Calculated properties

Compound  Symmetry  Theory  Absorption cross section per unit volume of a small sphere in water from 400 to 700 nm [μm²/μm³]  Absorption cross section per unit volume of a small sphere in water from 700 to 1350 nm [μm²/μm³]
Sr2Zn2In  C2/c, no. 15  DFT-r2SCAN  28  4.4
TiSe  Pnma  DFT-r2SCAN  19  6.1
Ca2GaAl  P4/mmm  DFT-r2SCAN  21  6.9
MgFeRh2C  P4/mmm, no. 123  DFT-r2SCAN  14  4.8
LaMg4Cu2  P42/mnm, no. 136  DFT-r2SCAN  20  4.0
Sr2AlSi3  Imm2, no. 44  DFT-r2SCAN  18  8.1
pilsenite (Bi4Te3)  R-3m, no. 166  r2SCAN+rVV10  7.6  2.1
Ti4RhZn  P4/mmm  DFT-r2SCAN  14  4.0
BaMgPt2Sn  I-4m2, no. 119  DFT-r2SCAN  25  6.8
La2YPd2  P4/mbm  DFT-r2SCAN  20  5.4
LaNiCu2Ga  Imm2, no. 44  DFT-r2SCAN  19  4.4
LaNiPdSi2  I-4m2, no. 119  DFT-r2SCAN  21  8.2
Ti6VIn  R-3m, no. 166  DFT-r2SCAN  12  4.6
Zr3RuGa3Ge2  P-62m, no. 189  DFT-r2SCAN  9.6  4.1
Hf4AsTe5  C2/m, no. 12  r2SCAN+rVV10  18  4.3
BaN4  P-1, no. 2  DFT-r2SCAN  55  19